Calculated properties

| Crystal | Symmetry | Functional | Remark | Result |
|---|---|---|---|---|
| P<sub>2</sub>Tl | #14 | r2SCAN+rVV10 shifted to the HSE06 gap | - | calculated onset–gap separation (E<sub>onset</sub> − E<sub>gap</sub>) 0.37 eV; energy at which direct absorption first reaches 10 per micrometre 1.80 eV; 589 nm absorption coefficient due to k-conserving transitions 19 per μm; theoretical maximum power conversion efficiency of a 0.5 μm thick solar cell from direct absorption 12.3 % |
| Hf<sub>2</sub>MgN<sub>4</sub>Sc | #74 | r²SCAN | - | stiffness coefficient c<sub>44</sub> 185 GPa; stiffness coefficient c<sub>55</sub> 180 GPa; stiffness coefficient c<sub>66</sub> 156 GPa |
| Li2SrPuCl8 | P2/m | HSE | - | calculated smallest direct band-gap energy E<sub>g</sub>,dir 2.49 eV |
| sodium disilicate (Na<sub>2</sub>Si<sub>2</sub>O<sub>5</sub>) | #14 | HSE | - | calculated band-gap energy 6.33 eV |
| As<sub>2</sub>BaPdRh | #119 | r²SCAN | - | λ at the reflectance dip 430 nm; reflectivity at the dip wavelength 29 % |
| MoCoP2 | P63/mmc | r²SCAN | - | density of states at the Fermi level 0.45 per eV per atom |
| Br<sub>2</sub>Cl<sub>4</sub>Tl<sub>2</sub>V | #12 | r2SCAN+U+rVV10 | - | net spin moment 0.00 μ_B/atom |
| Sc4AgInGa2 | R-3m | r²SCAN | - | formation energy from the elements -0.51 eV/atom |
| K2ZnNp3O12 | C2/m | r2SCAN shifted to the HSE06 gap | - | energy at which direct absorption first reaches 1 per micrometre 2.89 eV; calculated onset–gap separation (E<sub>onset</sub> − E<sub>gap</sub>) 0.05 eV; energy at which direct absorption first reaches 10 per micrometre 4.12 eV; 589 nm absorption coefficient due to k-conserving transitions 0.00 per μm; theoretical maximum power conversion efficiency of a 0.5 μm thick solar cell from direct absorption 1.6 % |
| P<sub>2</sub>SbTi<sub>5</sub> | #140 | r²SCAN | metallic, and in good metals electrons carry most of the heat | Pugh's ratio B/G 1.47; longitudinal elastic wave velocity (v<sub>l</sub>) 7.04 km s⁻¹; transverse acoustic velocity 4.21 km s⁻¹; mean sound velocity v<sub>m</sub> 4.66 km s⁻¹; θ<sub>Debye</sub> 553 K; glass limit of κ<sub>lat</sub> 1.4 W m-1 K-1 |
| Cd<sub>2</sub>Gd | #191 | r²SCAN | - | magnetic polarization J 1.22 T; spin polarisation P(E<sub>F</sub>) 26 % |
| F<sub>3</sub>FeNa<sub>2</sub>O<sub>4</sub>S | #11 | HSE | - | calculated band-gap energy 3.85 eV |
| gamma-iron oxyhydroxide | #36 | r2SCAN+U+rVV10 | - | mean Bader basin volume V<sub>Bader</sub> of Fe 7.7 Å³; mean Bader basin volume V<sub>Bader</sub> of O 13.8 Å³; mean Bader basin volume V<sub>Bader</sub> of H 1.5 Å³ |
| Bi<sub>2</sub>PSbSr<sub>6</sub> | #14 | r2SCAN+rVV10 | - | mean Bader basin volume V<sub>Bader</sub> of Sr 23.9 Å³; mean Bader basin volume V<sub>Bader</sub> of Bi 71.4 Å³; mean Bader basin volume V<sub>Bader</sub> of Sb 60.7 Å³; mean Bader basin volume V<sub>Bader</sub> of P 46.9 Å³ |
| Ni5Au3 | Cmmm | r²SCAN | - | density 13.9 g/cm^3 |
| Fe2WO6 | Pbcn | r2SCAN+U | - | bulk elastic modulus 206 GPa |